Simulation summary

Crystal & Space group & Functional & Remark & Energy of mixing from Pb4CdS2Se3 and Pb4CdTe2Se3 in the R3m structure [meV/atom] \\
\hline
Pb8Cd2TeS3Se6 & Pm & r2SCAN & doubtful: it includes the strain energy of another functional's geometry & 10.00 \\